compound; space group; system; method; remark; result; experiment
VMoSe3Te; P3m1; -; LDA; -; max. atomic spin moment ms 0.649 μB; -
Co2Fe3; C2/m; -1.2% biaxial strain in the (001) plane; r²SCAN; -; calculated band gap Eg 0.00 eV; -
chalcopyrite As₂SnZn; -; -; GGA-PBEsol; -; "lowest ω_opt(Γ) (< 0 if imaginary) 59.17 cm⁻¹; κl,avg (300 K) 15.24 W/m-K; κ_lat ⊥ c at room temperature 14.98 W/m-K; c-axis lattice thermal conductivity at room temperature 15.75 W/m-K; average lattice thermal conductivity of the isotopically pure crystal at room temperature 15.65 W/m-K"; thermal conductivity 15 W/(m K) (chalcopyrite, 300 K)
Ge₂S₇Se₃Sn₃; P3m1, #156; -; LDA; doubtful: the gap is so narrow that the bands may be crossed or inverted; calculated smallest valence-to-conduction band gap at the same k-point 0.414 eV; -